Calculated properties

formula; symmetry; system; functional; remark; cleavage energy [J/m2]
2H-NbSe2; -; sheet, number of layers: 1; r2SCAN+D3(BJ); -; 0.46
ZrSeTe; P3m1, trigonal; sheet, number of layers: 1; vdW-DF-C09; -; 0.44
GaIn2Se2S; Cm, monoclinic; sheet, 2 monolayers; PBE+D3(BJ); -; 0.30
Th2SeS5; Pm; sheet, 2 layers; rVV10; -; 0.33
3R-WS2; R3m, rhombohedral; sheet, number of layers: 1; PBE+D3(BJ); -; 0.55
NbNBr; P3m1, trigonal; sheet, number of layers: 1; PBE+D3(BJ); -; 0.53
Ga2TeSe; R3m, rhombohedral; sheet, number of layers: 1; PBEsol+D3; -; 0.33
GeAsSe; Pnna, orthorhombic; sheet, 3 monolayers; PET-OMAD-S+D3(BJ) (machine-learned potential); -; 0.59
Sb4Se3Te3; Pm, monoclinic; sheet, number of layers: 1; PBE+D3(BJ); -; 0.55
O1-CoO2; P-3m1; sheet, 1 layer; PBE+D3(BJ); -; 0.32
berndtite (SnS2); P-3m1, trigonal; sheet, 2 monolayers; PET-OMAD-S+D3(BJ) (machine-learned potential); -; 0.52
3R graphite (C); -; sheet, number of layers: 1; PET-OMAD-S (machine-learned potential); doubtful: it includes the strain energy of another functional's geometry; -0.03
SnCuO2; P4mm, tetragonal; sheet, number of layers: 1; rev-vdW-DF2; doubtful; 0.28
BiAsSeTe2; R3m; sheet, 1 layer; PBE+D3(BJ); -; 0.47
PtHfSSe3; Pm, monoclinic; sheet, 2 monolayers; MACE-MPA-0+D3(BJ) (machine-learned potential); -; 0.61
CdI2-type PtO2; -; sheet, number of layers: 1; rev-vdW-DF2; -; 0.37